crystal  system  theory  remark  result
slab model of the monoclinic HfO2 (100) surface (P21/c, free-standing, 6 cation layers)  with 2 adsorbed HCl per face in a 27 Å² surface unit cell  r2SCAN+rVV10  not checked against measurements  average Bader charge per cation in cation layer 1 from each surface, both sides averaged 2.62 e; average Bader charge per cation in cation layer 2 from each surface, both sides averaged 2.66 e; average Bader charge per cation in cation layer 3 from each surface, both sides averaged 2.65 e
a free-standing (001) film of 6 cation layers cut from monoclinic (P21/c) Hf0.5Zr0.5O2  Hf and Zr in alternate planes, at -1.5% biaxial strain, bare  r2SCAN+rVV10  not checked against measurements  mean Bader charge of the cations in cation layer 1 from the higher-vacuum-level face 2.59 e; mean Bader charge of the cations in cation layer 2 from the higher-vacuum-level face 2.66 e; mean Bader charge of the cations in cation layer 3 from the higher-vacuum-level face 2.66 e; mean Bader charge of the cations in cation layer 4 from the higher-vacuum-level face 2.66 e; mean Bader charge of the cations in cation layer 5 from the higher-vacuum-level face 2.66 e; mean Bader charge of the cations in cation layer 6 from the higher-vacuum-level face 2.59 e
a free-standing (011) film of 8 cation layers cut from polar orthorhombic (Pca21) ZrO2  polar axis c, with 1 × (OH⁻ added on the positive face and H⁺ added on the negative face) per 38 Å² cell  r2SCAN+rVV10  not checked against measurements  average Bader charge on the cations of cation plane 1, counting from the surface with positive polarization charge 2.63 e; average Bader charge on the cations of cation plane 2, counting from the surface with positive polarization charge 2.66 e; average Bader charge on the cations of cation plane 3, counting from the surface with positive polarization charge 2.68 e; average Bader charge on the cations of cation plane 4, counting from the surface with positive polarization charge 2.67 e; average Bader charge on the cations of cation plane 5, counting from the surface with positive polarization charge 2.68 e; average Bader charge on the cations of cation plane 6, counting from the surface with positive polarization charge 2.68 e